{"compound": "RuOs2GaAlSi3", "space_group": "P-1", "method": "HSE06", "calculated band gap [eV]": 0.85}
{"compound": "InAlSb2", "space_group": "R3m, rhombohedral", "method": "HSE06", "calculated band gap [eV]": 1.17}
{"compound": "BaAgP", "space_group": "P6_3/mmc, hexagonal", "method": "HSE06", "calculated band gap [eV]": 0.75}
{"compound": "CdSc2O4", "space_group": "Pnma, orthorhombic", "method": "r2SCAN", "calculated band gap [eV]": 3.35}